r²SCAN on HSE06 geometries predicts that the Mg_Zr–N_O center in monoclinic ZrO2 (P2_1/c) (charge +2, spin 1/2, on the O site with 3 Zr at a mean 2.09 Å, about C1 symmetry, nucleus: Zr with 6 O at 2.00 to 2.30 Å and 1 N at 2.63 Å, 2.63 Å from the atom with the most spin) (remark: the isotropic part is numerically unsure by about 3 MHz; the isotropic part lacks core polarization; in a test radical the isotropic part was over 25% off the all-electron value) has an a_iso(⁹¹Zr) of 10.4 MHz.